First-principles data

| Crystal | Symmetry | Case | Method | Remark | Result |
|---|---|---|---|---|---|
| Ni₇Ti | P6̄m2, hexagonal | on the lattice of VNi7 | PBEsol | - | shear modulus (Hill average) 89.85 GPa; Young's modulus (Hill average) 240.6 GPa; elastic constant C11 376.5 GPa; elastic constant C12 198.8 GPa; elastic constant C13 164.3 GPa; elastic constant C33 434.0 GPa |
| Ti₇Sb | I4/mmm, tetragonal | - | PET-MAD-S 1.6 (machine-learned potential) | - | shear modulus (Hill average) 35.73 GPa; Young's modulus (Hill average) 95.80 GPa; elastic constant C11 114.5 GPa; elastic constant C12 96.62 GPa; elastic constant C13 86.08 GPa; elastic constant C33 136.8 GPa |
| fergusonite lanthanum niobate | C2/c, monoclinic | - | PET-OMat-S (machine-learned potential) | doubtful: the cell is unstable against strain in DFT | shear modulus (Hill average) 27.86 GPa; Young's modulus (Hill average) 77.04 GPa; Poisson's ratio (Hill average) 0.383; longitudinal speed of sound in a polycrystal 5.095 km/s; transverse speed of sound in a polycrystal 2.222 km/s; elastic Debye temperature 306.3 K |
| Ca3Ga | P4/mmm | - | PET-OMat-S (machine-learned potential) | - | shear modulus (Hill average) 15.47 GPa; Young's modulus (Hill average) 38.25 GPa; elastic constant C11 48.37 GPa; elastic constant C12 17.73 GPa; elastic constant C13 14.80 GPa; elastic constant C33 31.61 GPa |